compound  space group  theory  result
Sn3GeO8  Immm  r2SCAN  r.m.s. amplitude of vibration of oxygen parallel to the a axis at 298 K 0.061 Å; RMS atomic displacement (O, b axis, 298 K) 0.076 Å; rms thermal displacement of O atoms parallel to c at 298 K 0.078 Å
Li2SnTeO6  Pnn2, #34  r2SCAN  r.m.s. amplitude of vibration of lithium parallel to the a axis at 298 K 0.114 Å; RMS atomic displacement (Li, b axis, 298 K) 0.146 Å; rms thermal displacement of Li atoms parallel to c at 298 K 0.136 Å; r.m.s. amplitude of vibration of tin parallel to the a axis at 298 K 0.071 Å; RMS atomic displacement (Sn, b axis, 298 K) 0.056 Å; rms thermal displacement of Sn atoms parallel to c at 298 K 0.061 Å
BaSn2S5  Pccn, #56  r2SCAN+rVV10  r.m.s. amplitude of vibration of sulfur parallel to the a axis at 298 K 0.104 Å; RMS atomic displacement (S, b axis, 298 K) 0.108 Å; rms thermal displacement of S atoms parallel to c at 298 K 0.121 Å
BiGeSbO6  P312, #149  r2SCAN  rms thermal displacement of O atoms parallel to c at 298 K 0.084 Å; root-mean-square displacement of oxygen perpendicular to the c axis at 298 K 0.078 Å
LiMg2ReN4  Pmn2_1, #31  r2SCAN  r.m.s. amplitude of vibration of lithium parallel to the a axis at 298 K 0.114 Å; RMS atomic displacement (Li, b axis, 298 K) 0.108 Å; rms thermal displacement of Li atoms parallel to c at 298 K 0.119 Å; r.m.s. amplitude of vibration of magnesium parallel to the a axis at 298 K 0.077 Å; RMS atomic displacement (Mg, b axis, 298 K) 0.078 Å; rms thermal displacement of Mg atoms parallel to c at 298 K 0.089 Å
double perovskite Ca2AlNbO6  -  r2SCAN  r.m.s. amplitude of vibration of calcium parallel to the a axis at 298 K 0.080 Å; RMS atomic displacement (Ca, b axis, 298 K) 0.083 Å; rms thermal displacement of Ca atoms parallel to c at 298 K 0.080 Å; r.m.s. amplitude of vibration of aluminum parallel to the a axis at 298 K 0.059 Å; RMS atomic displacement (Al, b axis, 298 K) 0.058 Å; rms thermal displacement of Al atoms parallel to c at 298 K 0.057 Å
CaGeWO6  P-31c  r2SCAN  rms thermal displacement of Ca atoms parallel to c at 298 K 0.079 Å; root-mean-square displacement of calcium perpendicular to the c axis at 298 K 0.100 Å; rms thermal displacement of Ge atoms parallel to c at 298 K 0.087 Å; root-mean-square displacement of germanium perpendicular to the c axis at 298 K 0.069 Å; rms thermal displacement of W atoms parallel to c at 298 K 0.104 Å; root-mean-square displacement of tungsten perpendicular to the c axis at 298 K 0.066 Å
AlB2-type ScB2  P6/mmm  r2SCAN  rms thermal displacement of Sc atoms parallel to c at 298 K 0.054 Å; root-mean-square displacement of scandium perpendicular to the c axis at 298 K 0.051 Å; rms thermal displacement of B atoms parallel to c at 298 K 0.065 Å; root-mean-square displacement of boron perpendicular to the c axis at 298 K 0.058 Å
Cu(HSeO3)2  P21/c  r2SCAN+rVV10  r.m.s. amplitude of vibration of selenium parallel to the a axis at 298 K 0.124 Å; RMS atomic displacement (Se, b axis, 298 K) 0.102 Å; rms thermal displacement of Se atoms parallel to c at 298 K 0.121 Å; r.m.s. amplitude of vibration of oxygen parallel to the a axis at 298 K 0.146 Å; RMS atomic displacement (O, b axis, 298 K) 0.132 Å; rms thermal displacement of O atoms parallel to c at 298 K 0.142 Å
DyAsSe  Pnma, #62  r2SCAN  r.m.s. amplitude of vibration of dysprosium parallel to the a axis at 298 K 0.083 Å; RMS atomic displacement (Dy, b axis, 298 K) 0.071 Å; rms thermal displacement of Dy atoms parallel to c at 298 K 0.072 Å; r.m.s. amplitude of vibration of arsenic parallel to the a axis at 298 K 0.084 Å; RMS atomic displacement (As, b axis, 298 K) 0.083 Å; rms thermal displacement of As atoms parallel to c at 298 K 0.081 Å
niobium oxydiiodide  C2, #5  r2SCAN+rVV10  r.m.s. amplitude of vibration of iodine parallel to the a axis at 298 K 0.106 Å; RMS atomic displacement (I, b axis, 298 K) 0.113 Å; rms thermal displacement of I atoms parallel to c at 298 K 0.099 Å
Sc2GeS4  Pnma, #62  r2SCAN  r.m.s. amplitude of vibration of sulfur parallel to the a axis at 298 K 0.118 Å; RMS atomic displacement (S, b axis, 298 K) 0.095 Å; rms thermal displacement of S atoms parallel to c at 298 K 0.106 Å